Calculations on Co3Ga intermetallic (#139) (constrained to the Rh3Ga lattice) with PBEsol yield a net magnetic moment of 1.11 μB/atom.

Calculations on manganese nickel germanide (MnNiGe4) (#123) with WC yield a net magnetic moment of 0.51 μB/atom.

Calculations on strontium calcium iron nitride (SrCaFeN2) (#12) (-0.75% [100] uniaxial strain) with MS2 yield a net magnetic moment of 0.00 μB/atom.

Calculations on CrPt (P4/mmm) (-3% uniaxial strain along [001]) with PBEsol yield a net magnetic moment of 0.00 μB/atom.

With vdW-DF, we obtain for Fe2Pd2Ni3 intermetallic (#12) a net magnetic moment of 1.17 μB/atom.

With r²SCAN, we obtain for Mn4CoIr3 (I4/mmm) a net magnetic moment of 2.01 μB/atom.

Calculations on Ti2PtAl3 intermetallic (#194) ((0001) biaxial strain, ε = +3%) with HSE06 (remark: doubtful) yield a net magnetic moment of 0.49 μB/atom.

With PBEsol, we obtain for U2Co3Si (P63/mmc) (+3.6% biaxial strain in the (0001) plane) a net magnetic moment of 0.17 μB/atom.

With HISS, we obtain for Co4Pt5Cu intermetallic (#123) (+3% biaxial (001) strain at constant perpendicular cell length) a net magnetic moment of 1.07 μB/atom.

Calculations on CrRu3Al2 intermetallic (#65) with LDA yield a net magnetic moment of 0.00 μB/atom.

With PBEsol+SOC, we obtain for nickel silver copper oxide (NiAg2CuO4) (#10) a net magnetic moment of 0.21 μB/atom.

Calculations on chromium nickel nitride (Cr3NiN) (#115) (constrained to the Cr3PtN lattice) with OFR2 yield a net magnetic moment of 0.00 μB/atom.

Calculations on GdAu2Pb (Fm-3m) with HSE06 yield a net magnetic moment of 1.81 μB/atom.

Calculations on MnCaPH (#186) with MS-B86bl (remark: not the ground state; doubtful: it relaxed to a cell whose proportions differ from the given one's by over 8%) yield a net magnetic moment of 1.24 μB/atom.

Calculations on MnRh2Al (P4/mmm) with LDA yield a net magnetic moment of 1.01 μB/atom.

Calculations on Fe10CoPd intermetallic (#12) with LDA yield a net magnetic moment of 2.31 μB/atom.

With HISS, we obtain for Cu2Ag2EuBaGe4 (#21) (-1% [001] uniaxial strain) a net magnetic moment of 0.70 μB/atom.

Calculations on FeCo3Ni3 (R3m) with PBEsol yield a net magnetic moment of 1.30 μB/atom.

With HSE06, we obtain for UMn4Al8 intermetallic (#139) a net magnetic moment of 1.00 μB/atom.

Calculations on Ti3Cu4 intermetallic (#139) with LDA yield a net magnetic moment of 0.04 μB/atom.

With HSE06, we obtain for manganese copper germanide (Mn5CuGe2) (#38) (-2% [010] uniaxial strain) a net magnetic moment of 2.48 μB/atom.

With PBE, we obtain for Fe2Rh3Au2P (Pbam) a net magnetic moment of 0.86 μB/atom.

With LDA, we obtain for NpB2Si (#166) a net magnetic moment of 0.83 μB/atom.

Calculations on Ta5VPt2 intermetallic (#115) with PBEsol yield a net magnetic moment of 0.08 μB/atom.